Se at the fcc Cu Σ5 (310)[001] symmetric tilt GB, substitutional at a Cu site 2.1 Å from the GB plane, one solute per 0.81 nm²; r2SCAN (remark: this method missed its lab check); solute binding energy relative to a substitutional site in bulk Cu, negative if bound: -0.38 eV